First-principles data

1. 5-layer stack of MoS2 in AbA BcB CbC BcB CbC stacking, stacking sequence read from the bottom up, capital letters denote anions: rev-vdW-DF2 (remark: not checked against measurements) in-plane lattice parameter a constrained to the monolayer value 3.163 Å, binding energy per pair of adjacent layers 22.74 meV/Å², potential step ΔV (upper minus lower vacuum) -63.1 mV, out-of-plane 2D polarization (positive upward) -0.559 pC/m
2. 5-monolayer-thick WSe₂ film stacked AbA/BcB/AbA/CaC/AcA from bottom to top, stacking sequence read from the bottom up, capital letters denote anions: r²SCAN+rVV10 in-plane lattice parameter a constrained to the monolayer value 3.303 Å
3. WS₂ (6 ML, layer sequence AbA BcB AbA BcB AbA BcB), stacking sequence read from the bottom up, capital letters denote anions: r²SCAN+rVV10 in-plane lattice parameter a constrained to the monolayer value 3.173 Å, potential step ΔV (upper minus lower vacuum) -52.6 mV, out-of-plane 2D polarization (positive upward) -0.466 pC/m